{"compound": "interstitial F at the coincidence interface of Si-terminated CoSi2(111) with β-Si3N4(0001)", "system": "solute coverage 1 atom per 0.49 nm², 4:1 coincidence cell, 0° rotation, Si3N4 strained -1.2% and -1.2%", "method": "DFT (r2SCAN)", "remark": "not checked against measurements; an idealized interface, with no sites tried inside the Si3N4; depends on the coverage, as the cell is narrow; may not be fully relaxed; the fracture surfaces are metastable; includes a transfer of charge that parted faces wouldn't have", "free-surface segregation energy from its most stable form, which pushes one Co off its site into an interstice, in bulk CoSi2 (negative if bound) (solute on the Si3N4 fracture surface) [eV]": -3.81}
{"compound": "amorphous form of Ga2O3", "system": "Ga atom (bonded to 5 O; to 4 O without the defect; 2.31 Å from the defect) at interstitial H (charge +1; as a hydroxyl; nearest metals Ga at 2.3 Å, Ga at 2.6 Å, Ga at 2.7 Å, Ga at 2.7 Å and Ga at 2.9 Å)", "method": "LAK on r2SCAN geometries", "remark": "such values missed their lab check; a learned potential made the glass; the sign means little, as η is near 1", "quadrupole coupling C_Q of ⁷¹Ga [MHz]": 17.1}
{"compound": "PbSe", "space_group": "Fm-3m", "system": "cleavage on the (110) plane, cleaved between atomic layers 2.18 Å apart, each surface terminated by both Pb and Se", "method": "DFT (r2SCAN)", "remark": "on a k-mesh that may miss the band edges", "computed band gap (rigidly separated, far apart) [eV]": 0.79}
{"compound": "intermediate of the gas-phase oxidative addition Ru(dmbd)(CO)2 + PH3 → RuH(dmbd)(PH2)(CO)2", "system": "singlet, with both the old and the new bonds; dmbd: 2,3-dimethylbutadiene", "method": "PBE0-D3(BJ)//ωB97X-D3(BJ)", "remark": "not checked against measurements", "enthalpy at 298 K relative to the separated reactants [kJ/mol]": -78.4}
{"compound": "freestanding (010)-oriented monoclinic HfO2 (P21/c) thin film with a thickness of 5 cation layers", "system": "uncovered surfaces", "method": "PBEsol on r2SCAN+rVV10 geometries", "remark": "not checked against measurements", "surface energy (mean of both faces) [J/m2]": 1.48, "energy relative to the bulk monoclinic (P21/c) phase [meV per cation]": 487.2, "magnitude of the difference between its faces' vacuum levels [eV]": 0.00}
{"compound": "Ru(0001) with no preadsorbed species", "system": "band of the symmetric Ru-O stretch of O bonded to three Ru (the lower in wavenumber of 2 such; one mode per cell) at the reacting site after the step RuO4 → RuO3* + O*, computational cell 1.0 nm² in area", "method": "rev-vdW-DF2", "remark": "such values missed their lab check in r2SCAN+rVV10; the product may have lower forms", "harmonic wavenumber [cm-1]": 514}
{"compound": "H/Si(111) (1 ML, one H on each top Si)", "system": "Cl atom (in ClOS; bonded to S) of reacted SOCl2 (split into ClOS (on Si) and Cl (on Si)), adsorbate coverage of 0.87 per nm²", "method": "r2SCAN on r2SCAN+rVV10 geometries", "remark": "other products may be lower", "Bader charge of Cl (ground state) [e]": -0.26}
{"compound": "a-InGaZnO4 model prepared by cooling at 270 K/ps", "system": "O atom (bonded to 1 In and 2 Ga; 2.39 Å from the defect) at an O vacancy with one H 3.0 Å away (charge -1; as H on metal; the missing O was bonded to 1 In, 1 Ga and 1 Zn; the metals nearest to the vacant site are Zn at 1.6 Å, In at 2.0 Å, Ga at 2.5 Å, Zn at 3.1 Å and Zn at 3.5 Å)", "method": "DFT (r2SCAN)", "remark": "such values missed their lab check; a learned potential made the glass; it may ionize in a larger cell; metals trap two of the electrons, and in HSE06 such forms are almost never as stable as charge +1; includes a lasting rearrangement of the glass", "quadrupole coupling C_Q of ¹⁷O [MHz]": 6.00, "field-gradient asymmetry η": 0.33}